Simulation summary

At the LDA level, C on the N site (C_N) (next to 3 Cr and 3 Nb) in Cr2NbMoN4 [P3m1] (on 1 of 16 sublattice sites) (remark: doubtful: it includes the strain energy of another functional's geometry) shows an energy of substitution of 1.79 eV.

At the PBEsol level, Sb substituting for Sn (5-fold site) in Ba2Pd4AuSn3 [C222] (1 in 9) shows an energy of substitution of -0.34 eV.

According to rev-vdW-DF2, Hg on the Zn site (Hg_Zn) in Mg3Pt4Zn [C2/m] (on 1 of 4 sublattice sites) (remark: doubtful: it includes the strain energy of another functional's geometry) has an energy of substitution of 1.29 eV.

According to r²SCAN+D3(BJ), Br on the Se site (Br_Se) (site 4 of 4) in InGaSe2 [P3m1] (on 1 of 16 sublattice sites) has an energy of substitution of 0.66 eV.

At the r²SCAN+rVV10 level, Fe on the Si site (Fe_Si) in Mg2GeSiN4 [Pmn21] (on 1 of 4 sublattice sites) shows an energy of substitution of 4.59 eV.

According to PBEsol, Cl on the S site (Cl_S) in Pd3S4 [Fd-3m] (on 1 of 32 sublattice sites) has an energy of substitution of 0.24 eV.

According to rVV10, Si on the In site (Si_In) in In2Ga2P3As [Amm2] (on 1 of 8 sublattice sites) (remark: doubtful: it includes the strain energy of another functional's geometry) has an energy of substitution of 0.80 eV.

At the optB86b-vdW level, Sn substituting for In in Pd8In2Bi [Cmmm] (1 in 6) (remark: doubtful: it includes the strain energy of another functional's geometry) shows an energy of substitution of -0.35 eV.

At the r²SCAN+D3(BJ) level, Sb substituting for Se (site 3 of 4) in AsSe2 [C2/m] (1 in 24) shows an energy of substitution of 0.60 eV.

At the r²SCAN+D3(BJ)-ATM+SOC level, P on the S site (P_S) (site 4 of 7) in NbW3S7Te [P3m1] (on 1 of 21 sublattice sites) (remark: doubtful: it includes the strain energy of another functional's geometry) shows an energy of substitution of 1.69 eV.

According to MACE-MPA-0 (machine-learned potential), Ga on the Ta site (Ga_Ta) in wolframite-type ScTaO4 [P2/c] (on 1 of 4 sublattice sites) has an energy of substitution of 8.23 eV.

According to PET-OMat-S (machine-learned potential), Na on the Mg site (Na_Mg) in orthorhombic MgSiN2 (on 1 of 8 sublattice sites) has an energy of substitution of 2.78 eV.

At the HSE06 level, As substituting for C in BaNCOI [Pnma] (1 in 8) shows an energy of substitution of 3.22 eV.

According to PBEsol, Zr on the Ta site (Zr_Ta) in Ta2RuCo5 [Cmmm] (on 1 of 8 sublattice sites) has an energy of substitution of 0.32 eV.

According to HSE06, S on the N site (S_N) in hexagonal Co3N (on 1 of 6 sublattice sites) (remark: doubtful: it includes the strain energy of another functional's geometry) has an energy of substitution of -1.10 eV.

At the PBEsol level, Re on the Ti site (Re_Ti) in AlB2-type TiB2 [P6/mmm] (on 1 of 8 sublattice sites) shows an energy of substitution of 3.12 eV.

At the r²SCAN+rVV10 level, N substituting for Se (next to 1 Ga and 3 Ni) in Ni5GaSe8 [I-4m2] (1 in 16) (remark: doubtful: it includes the strain energy of another functional's geometry) shows an energy of substitution of 1.96 eV.

At the r2SCAN level, Ca on the Ba site (Ca_Ba) in BaIrCu [C2/m] (on 1 of 12 sublattice sites) shows an energy of substitution of -0.12 eV.

At the SevenNet-l3i5 (machine-learned potential) level, Zr on the Sn site (Zr_Sn) in LN-type ZnSnO3 (on 1 of 8 sublattice sites) shows an energy of substitution of -4.89 eV.

At the BLYP level, Te on the Br site (Te_Br) in a sheet of Sc2O2ClBr (on 1 of 4 sublattice sites) (remark: doubtful: it includes the strain energy of another functional's geometry) shows an energy of substitution of 2.58 eV.

According to WC, Pd on the Sn site (Pd_Sn) in A15 V3Sn [Pm-3n] (on 1 of 8 sublattice sites) (remark: doubtful: it includes the strain energy of another functional's geometry) has an energy of substitution of 0.15 eV.

According to r2SCAN, Sr on the Ba site (Sr_Ba) in BaRh2Zn2 [I4/mmm] (on 1 of 5 sublattice sites) has an energy of substitution of -0.23 eV.

According to HSE06, Si substituting for Ge (next to 4 Ge and 4 Zr) in ZrAuGe2 [P4/nmm] (1 in 16) has an energy of substitution of 0.09 eV.

According to SevenNet-l3i5 (machine-learned potential), P on the S site (P_S) (site 2 of 3) in W2S3Se [P1] (on 1 of 18 sublattice sites) (remark: doubtful: it includes the strain energy of another functional's geometry) has an energy of substitution of 0.92 eV.

According to PBEsol, Sn on the Ti site (Sn_Ti) in Hf5TiN6 [P-6m2] (on 1 of 4 sublattice sites) has an energy of substitution of 6.44 eV.

At the r2SCAN level, La on the Ba site (La_Ba) in BaPt2Ga2 [I4/mmm] (on 1 of 5 sublattice sites) shows an energy of substitution of -0.78 eV.

At the PBEsol level, Ga on the Si site (Ga_Si) in HfSiC2 [P-4m2] (on 1 of 8 sublattice sites) shows an energy of substitution of 0.98 eV.

According to HSE06, Sn substituting for Fe in MgFe2O4 [P2/m] (1 in 8) (remark: doubtful: it includes the strain energy of another functional's geometry) has an energy of substitution of 1.78 eV.

According to r2SCAN, Ti on the vanadium site (Ti_V) in ScVO4 [Cmcm] (on 1 of 6 sublattice sites) has an energy of substitution of 1.37 eV.

At the optB86b-vdW level, Fe on the Mn site (Fe_Mn) in WMn2 [Fd-3m] (on 1 of 16 sublattice sites) (remark: doubtful: it includes the strain energy of another functional's geometry) shows an energy of substitution of 0.04 eV.

At the LDA level, Ga on the Ge site (Ga_Ge) in stannite Cu2CdGeSe4 [I-42m] (on 1 of 4 sublattice sites) (remark: doubtful: it includes the strain energy of another functional's geometry) shows an energy of substitution of -0.71 eV.

According to MACE-MPA-0 (machine-learned potential), P on the Si site (P_Si) (site 6 of 9) in Sn2Si9C [P3m1] (on 1 of 27 sublattice sites) has an energy of substitution of 0.03 eV.